DFT results

Crystal  Symmetry  System  Method  Remark  Result  observed
CdCl2-type Cl2Co  R-3m, rhombohedral  two-dimensional crystal, 3 layers  DFT-LDA  -  cleavage energy 0.13 J/m2  -
Ga3In3P4Sb2  Cm, monoclinic  -  MACE-MPA-0 (machine-learned potential)  -  longitudinal speed of sound in a polycrystal 4.463 km/s; transverse speed of sound in a polycrystal 2.402 km/s; elastic Debye temperature 267.8 K  -
MoS2Te2Zr  Cm, monoclinic  two-dimensional crystal, 2 layers  rVV10  -  density of states within about 0.2 eV of the Fermi level 0.816 states/eV per atom  -
(100) CuTi5 surface  Cmmm, orthorhombic  8.0 Å film  DFT (PBEsol)  -  work function 3.94 eV  -
Al2RhRu2Ta  P4mm, tetragonal  neutral missing ruthenium atom (site 3 of 4), 48-atom cell  DFT (PBEsol)  -  density of states within about 0.4 eV of the Fermi level 0.561 states/eV per atom  -
(10-11) N2Nb3 surface  R-3c, rhombohedral  4.3 Å film  HISS  -  calculated band gap 0.00 eV  -
ZrRu2Si2  I4/mmm  -  vdW-DF2  -  density of states within about 0.2 eV of the Fermi level 0.396 states/eV per atom  -
Ca8N4P  F-43m, cubic  -  HISS  doubtful: the average over energy may be far from the value at the Fermi level itself, and can even change the other way  density of states within about 0.4 eV of the Fermi level 0.194 states/eV per atom  -
ordered Sb2S1.5Se1.5  Pmc21, orthorhombic  two-dimensional crystal, 1 layer  HSE06@PBE  doubtful  ionization energy 5.83 eV  -
MoSi6Zr2  C222, orthorhombic  -  DFT-LDA  -  density of states within about 0.4 eV of the Fermi level 0.294 states/eV per atom  -
NiPdSrZn  R3m, rhombohedral  -  MACE-MPA-0 (machine-learned potential)  -  elastic constant C44 13.96 GPa; Poisson's ratio (Hill average) 0.297; longitudinal speed of sound in a polycrystal 3.729 km/s; transverse speed of sound in a polycrystal 2.004 km/s; elastic Debye temperature 239.8 K  -
NbPd2  Immm, orthorhombic  manganese-for-palladium substitution, 10% Mn  EV93  -  density of states within about 0.4 eV of the Fermi level 0.689 states/eV per atom; spin polarisation near the Fermi level -10.21 %; net spin moment of the cell 3.474 μB; largest spin moment on one atom 3.406 μB  -
LaSe2  P21/c  -  r2SCAN meta-GGA  -  volume 26.4 Å³/atom  -
Ba2SrMg  P4mm  (110) surface, 12.0 Å film  r2SCAN+SOC  -  work function 2.48 eV  -
A15 Cr3Ir  -  -  revTPSS  -  density of states within about 0.4 eV of the Fermi level 1.377 states/eV per atom  -
(010) Ge2PSc6Te3 surface  C2/m, monoclinic  11.8 Å film  HSE06 hybrid DFT  -  calculated band gap 0.00 eV  -
(11-20) trigonal H6K2Si surface  -  5.3 Å film  r2SCAN meta-GGA  -  ionization energy 3.64 eV  -
BaGa2Si2  Cmcm  neutral O interstitial, 30-atom cell  HSE06 hybrid DFT  -  density of states within about 0.4 eV of the Fermi level 0.109 states/eV per atom  -
Pd4Ag5Sn3  P3m1  As substituting for Sn (next to 6 Ag and 6 Sn), 1 in 12  r2SCAN meta-GGA  doubtful  substitution energy -0.14 eV  -
ordered MgYRh2Sn0.5Si1.5  Cm, monoclinic  -  r2SCAN meta-GGA  -  mean distance from Sn to its 4 nearest neighbours 2.687 Å; mean distance from Si to its 4 nearest neighbours 2.467 Å  -
CaS4Sn3  Cmmm, orthorhombic  arsenic-for-sulfur substitution (next to 2 Ca and 4 Sn), 1 in 16  SOGGA11  doubtful: it includes the strain energy of another functional's geometry  substitution energy 1.36 eV  -
N6Zn  C2, monoclinic  arsenic-for-zinc substitution, 1 in 4  HSE06 hybrid DFT  -  substitution energy 3.31 eV  -
Ni  Fm-3m, cubic  -  r2SCAN meta-GGA  -  net magnetic moment 0.72 μB/atom  saturation moment per atom = 0.6 μB (bulk)
ScTi2Ga4  I4/mmm  neutral Sc-on-Ga antisite, 28-atom cell, from the pure elements  MACE-MPA-0 (machine-learned potential)  -  formation energy 1.27 eV  -
Sc6SnZn5  -  thin film exposing the (010) face, about 7 Å thick ({110} on the underlying cubic axes), with Lu for the outermost Sc  HISS+SOC  -  density of states within about 0.2 eV of the Fermi level 0.515 states/eV per atom  -
(10-11) mu-Fe7W6 surface  -  4.0 Å film  PBEsol+SOC  -  work function 4.53 eV  -
ordered Mg1.5Cd1.5La4Ge  I4/mmm, tetragonal  -  r2SCAN meta-GGA  -  density 5.826 g/cm³; mean distance to the nearest neighbour 3.284 Å; lattice constant a 5.613 Å; lattice constant c 30.15 Å; mean distance from Mg to its 8 nearest neighbours 3.446 Å; mean distance from Cd to its 8 nearest neighbours 3.447 Å  -
GaHf2Ni2  P4/mbm, tetragonal  -  DFT (PBEsol)  -  density of states within about 0.2 eV of the Fermi level 0.653 states/eV per atom  -
(010) AgGaSr2 surface  Amm2, orthorhombic  9.1 Å film  HSE06 hybrid DFT  doubtful: it includes the strain energy of another functional's geometry  surface energy 0.58 J/m2  -
HgIr2Mo  P4/mmm, tetragonal  -  HSE06 hybrid DFT  -  elastic constant C33 343.1 GPa; elastic constant C44 95.13 GPa; Poisson's ratio (Hill average) 0.303; longitudinal speed of sound in a polycrystal 4.609 km/s; transverse speed of sound in a polycrystal 2.452 km/s; elastic Debye temperature 325.7 K  -
AlPd3  P4/mbm, tetragonal  neutral missing palladium atom (13-fold site), 32-atom cell  MS0  -  density of states within about 0.4 eV of the Fermi level 0.589 states/eV per atom  -
Pb5Se2Sn2Te5  Cm, monoclinic  sodium-for-lead substitution (site 5 of 5), 1 in 15  DFT (PBEsol)  -  substitution energy -0.49 eV  -